Simulation summary

| formula | space group | system | functional | remark | result | measured |
|---|---|---|---|---|---|---|
| (11-20) hexagonal WSi<sub>2</sub> surface | - | slab thickness = 10.0 Å | r2SCAN meta-GGA | - | work function 4.57 eV | WSi2 (I4/mmm): work function 4.7 eV (approximate mid-value of reported values) |
| HfSc5FeSb2 | Amm2 | - | DFT (PBEsol) | - | formation energy -0.57 eV/atom | - |
| Ti<sub>2</sub>NbTa<sub>2</sub>C<sub>5</sub> | R3m | N replacing C (next to 3 Nb and 3 Ta), x_N = 20% | r2SCAN meta-GGA | doubtful: the average over energy may be far from the value at the Fermi level itself, and can even change the other way | density of states within about 0.4 eV of the Fermi level 0.304 states/eV per atom | - |
| C-type Sc<sub>2</sub>O<sub>3</sub> | - | - | RPBE | - | computed widest gap near the Fermi level 3.974 eV; computed gap between filled and empty levels 3.974 eV | band gap 5.7 eV |
| WNbS<sub>3</sub>Te | P3m1 | Ta replacing Nb, 1-in-4 replacement | SevenNet-0 (machine-learned potential) | doubtful: it includes the strain energy of another functional's geometry | substitution energy 0.00 eV | - |
| TaV2W3 | Cmmm | - | DFT-LDA | - | volume 14.8 Å³/atom | - |
| SnGeS2Se2 | Pm | - | r²SCAN+D3(BJ) | - | formation energy -0.35 eV/atom | - |
| MgAu2SiO4 | P-3m1 | neutral Mg vacancy, 32-atom cell, from the pure elements | DFT (PBE) | - | formation energy 7.59 eV | - |